{"formula": "GaCdCu2O4", "sg": "No. 121", "case": "face: (0 0 1)", "xc": "a learned potential, on slabs that it relaxed and DFT didn't", "area-weighted surface energy of the Wulff shape (MLIP-relaxed slabs, no DFT relaxation) [J/m²]": 0.81, "surface area share of the dominant form in the equilibrium morphology (slabs relaxed by ML potential, not DFT) [%]": 37, "flatness of the Wulff construction from slabs optimized with a machine-learned interatomic potential and not with DFT": 1.01, "elongation of the Wulff construction from slabs optimized with a machine learning interatomic potential but not with DFT": 1, "sphericity Ψ of the Wulff construction from slabs optimized with a machine-learned interatomic potential and not with DFT": 0.94, "{001} contribution to the surface area of the equilibrium crystal shape (ECS), from slabs optimized with an ML potential rather than DFT [%]": 16}
{"formula": "Be5Sb2Te4", "sg": "No. 141", "case": "Li_Be", "xc": "a hydrogen-like model (on r2SCAN+rVV10's band mass)", "remark": "a hydrogen-like estimate", "acceptor level above the VBM [eV]": 0.14, "deepest defect energy level (above the VBM or below the CBM, whichever is closer) [eV]": 0.14}
{"formula": "Mo2Zr3N6", "sg": "No. 187", "xc": "r2SCAN", "computed energy band gap [eV]": 0.00}
{"formula": "Au3AsS3", "sg": "No. 161", "xc": "r2SCAN", "mass density [g/cm^3]": 8.14, "formation energy with respect to competing phases [meV atom⁻¹]": 25, "E_coh per atom [eV per atom]": 3.26}
{"formula": "Os5Ta2GeB2 (110)", "sg": "No. 127", "xc": "r2SCAN", "surface energy per unit area [J/m²]": 2.69}
{"formula": "RhEr2Si3 (011)", "sg": "No. 70", "xc": "r2SCAN", "vacuum work function [eV]": 3.77}
{"formula": "ReNb3", "sg": "No. 225", "xc": "r2SCAN", "mass density [g/cm^3]": 11.41, "formation energy with respect to competing phases [meV atom⁻¹]": 4, "E_coh per atom [eV per atom]": 6.88, "total DOS at the Fermi energy [per eV per atom]": 0.66}
{"formula": "Cu2Y2O5", "sg": "No. 33", "xc": "r2SCAN+U", "remark": "the magnetic order is undecided", "largest atomic magnetic moment [μB]": 0.67, "net magnetization [T]": 0.00, "ferromagnetic stabilization energy relative to the lowest competing magnetic order [meV per magnetic atom]": 0.0}